With r2SCAN+SOC, we obtain for TaNbPt10 (space group C2/m) (remark: doubtful: it includes the strain energy of another functional's geometry) an energy of mixing from NbPt5 and TaPt5 in the Cmmm structure of -0.016 meV/atom.